First-principles data

1. decomposition of adsorbed Al(acac)I2 to adsorbed AlI2 and an adsorbed acetylacetonate ligand on the Al/Sc-terminated (111) surface of Al3Sc, acac: acetylacetonate: RPBE//rev-vdW-DF2 energy barrier for the surface reaction from the adsorbed initial state 0.51 eV, ETS − E(gas-phase reactant) 0.45 eV
2. the reaction TiBr3* → TiBr2* + Br* on Al-terminated γ-TiAl(110): optB88-vdW//rev-vdW-DF2 (remark: this method puts whole depositions too far uphill) surface reaction energy ΔE, each adsorbate in its own cell 0.25 eV
3. Ni–Ni pair (neutral atoms, isolated), classical trajectories on the repulsive branch of the lowest potential curve found, at the stated c.m. energy: scalar-relativistic CCSD(T) (remark: not checked against measurements; a point of its curve is missing; less sure, as one determinant describes the pair poorly) σm at 100 eV 3.25 Å², σm at 300 eV 2.03 Å², σm at 1000 eV 1.08 Å², σm at 3000 eV 0.572 Å²
4. unsupported (001) nanosheet comprising 6 cationic layers of t-HfO2 (P42/nmc), indexing cell: 3.6 × 3.6 × 5.2 Å, supercell: 1×2, surfaces: bare: r2SCAN+rVV10 (remark: not checked against measurements) relative energy of the parent bulk polymorph, referenced to bulk monoclinic P21/c 127.8 meV per cation
5. Ag diffusion along the Σ9 (221)[1-10] symmetric tilt grain boundary in fcc Cu: PBEsol (remark: the same calculation in r2SCAN missed its lab check) activation energy for diffusion along [11-4] (including any defect formation energy) 1.20 eV
6. an isolated pair of neutral W and Au atoms, lowest electronic state found, head-on collision, by centre-of-mass energy: scalar-relativistic PBE0 (remark: not checked against measurements) minimum interatomic separation R_min in a collision at 1000 eV 0.773 Å, minimum interatomic separation R_min in a collision at 3000 eV 0.586 Å
7. 4H-SiC(0001) surface with each topmost Si atom terminated by one H atom, etch step (*C)3SiH + HCl(g) → (*C)2SiHCl + *CH (HCl breaking the Si-C back bond), periodic slab with a lateral area of 0.98 nm²: r2SCAN+rVV10 (remark: not checked against measurements; on the hexagonally stacked one of this polytype's two terraces) adsorption energy of the pre-reaction complex (negative if exothermic) -0.11 eV, reaction energy ΔEr (product relative to isolated reactants) 1.10 eV
8. otherwise H-covered Si(001)-2×1 with rebonded SB steps, reaction SiH4(g) → SiH3* + H* (dissociative adsorption; SiH3 goes to the Ge atom and H to the Si atom) at two neighbouring rebonded atoms at a step's foot (bare Si and bare Ge), 4.73 nm² cell: r2SCAN+rVV10 (remark: this method missed its lab check on barriers) activation barrier from the adsorbed state 0.10 eV, transition-state energy relative to the separated reactants -0.22 eV, reverse barrier 2.07 eV